Task: estimate the r2SCAN result for Y2RuGa4Ge2 in I4/mmm.
Answer: main component Vzz of the EFG tensor at Y -0.53 ×10²¹ V/m², EFG asymmetry parameter η at the Y site 0.00, main component Vzz of the EFG tensor at Ru 0.91 ×10²¹ V/m², EFG asymmetry parameter η at the Ru site 0.00, unsigned quadrupole coupling constant (QCC) of Ru 10.1 MHz and max. NQR freq. (Ru) 3.04 MHz

Task: estimate the r²SCAN+rVV10 result for RbHg3Br7 in C2/m.
Answer: rate of change of the band gap with pressure -175 meV/GPa, calculated V(dE_g/dV) 2.42 eV, calculated direct-gap volume deformation potential aV 2.62 eV and bulk modulus 13.8 GPa

Q: What does r²SCAN+rVV10 give for Tl3YAc2S6 in C2/m?
A: The CBM effective mass is 0.91 m_0.

Task: estimate the r2SCAN result for ZrCo3Ga2 in P-3m1.
Answer: total magnetic moment per atom 0.00 μB/atom